Q: What does rev-vdW-DF2 give for the surface reaction MoO2Br2_ads → MoO2Br_ads + Br_ads on tetragonal MoSi2(110) terminated by both Mo and Si atoms (remark: this method puts whole depositions too far uphill)?
A: The reaction energy with each species adsorbed separately is 0.05 eV.

Task: estimate the r2SCAN result for the N_i defect in m-zirconia (spin magnetic moments of 0 and 1 μB in charge states +5 and +4, respectively, metastable in charge state +5) (remark: one charge is never the lowest (negative U); an unsure charge correction; one charge would lose its carrier to a band).
Answer: mass-weighted lattice relaxation ΔQ between the +5 and +4 charge states 2.33 amu^½ Å and maximum ionic displacement between the +5 and +4 charge states 0.29 Å

Task: estimate the LAK on r²SCAN geometries result for an H atom (neighbours In at 1.93 Å (which has 5 O), In at 2.22 Å (5 O), In at 2.23 Å (5 O); nearest O at 2.61 and 2.66 Å) at an O vacancy holding one H (charge +1; as H on metal; the missing O was bonded to 3 In and 1 Ga; nearest metals In at 2.1 Å, In at 2.3 Å, In at 2.3 Å, Ga at 2.4 Å and Ga at 3.7 Å) in amorphous In-Ga-Zn oxide (In:Ga:Zn = 3:2:1) (remark: such values missed their lab check, which had only other elements; a learned potential made the glass).
Answer: ²H quadrupole coupling C_Q (eQV_zz/h) 0.021 MHz and η (EFG) 0.51

Q: What does r2SCAN give for interstitial Mn (Mn_i) diffusion in 3C-silicon carbide (F-43m) (path: the lowest for long-range travel, charge +1) (remark: a change of spin could lower the barrier; not checked against measurements)?
A: The migration barrier at a hydrostatic volumetric strain of -1.5% is 2.587 eV, the migration barrier at a hydrostatic volumetric strain of +1.5% is 2.260 eV, the activation energy for migration in the most favorable orientation, (001) biaxial strain of -2% is 2.646 eV, the activation energy for migration in the most favorable orientation, (001) biaxial strain of +2% is 2.083 eV, the minimum hopping barrier among orientations at ε = -1% under uniaxial stress σ ∥ [110] is 2.386 eV and the minimum hopping barrier among orientations at ε = +1% under uniaxial stress σ ∥ [110] is 2.221 eV.